Calculated properties

HSE06 ΔSCF on r²SCAN+rVV10 geometries run on a-HfO2 (6.7 OH/nm²), Hf atom (in C7H11HfN; bonded to N and 5 C, and to 3 O of the surface) of the adsorbed product of the step O-H* + O-Hf(C5H5)(NMe2)2* → (O)2Hf(C5H5)(NMe2)* + HNMe2 (earlier: HfCp(NMe2)3 binds at O-H and loses NMe2 as HNMe2), coverage 0.84 per nm² (remark: not checked against measurements; one small patch, and a learned potential made the glass; the product may have lower forms; less sure for a transition metal in a compound) finished: Hf 4f7/2 binding energy shift with respect to Hf coordinated by 3 N and 5 C in gas-phase CpHf(NMe2)3 = 0.14 eV